Computed values

- aluminum monoxide (Imm2, orthorhombic): PBEsol shear sound speed (polycrystalline) 4.125 km/s, elastic Debye temperature θ_D 562.3 K